Calculated properties

Within r²SCAN+rVV10, SiMe3F adsorbed on hydroxylated monoclinic ZrO2(-111), with 4.5 bridging OH per nm² (molecular adsorption, coverage 0.75 nm⁻²) (remark: at best metastable, as a reacted form is lower in r2SCAN+rVV10) is found to have a shortest bond from adsorbate F to surface Zr of 2.38 Å, a maximum adsorption-induced Si–F bond length change of 0.033 Å and a maximum adsorption-induced Si–C bond length change of -0.010 Å.
Within RPBE, HF adsorbed on bare ZrN(100) (coverage 0.73 per nm², reacted: split into F (on Zr) and H (on Zr), 1 F-H bond opened) (remark: the program warned about an electronic state) is found to have a shortest bond from adsorbate F to surface Zr of 1.98 Å.